First-principles data

- CH3N(CH)CH2* on Pt(111): rev-vdW-DF2 nearest surface Pt distance from adsorbate C 1.93 angstrom, longest intra-adsorbate C-N bond length 1.48 angstrom